1. 2H-WS2 (space group P63/mmc), C on S's site next to a vacancy of S, 2H polytype, at the measured lattice, charge 0, C3v symmetry: RPBE average C–W bond length over 3 bonds to the defect C 1.977 Å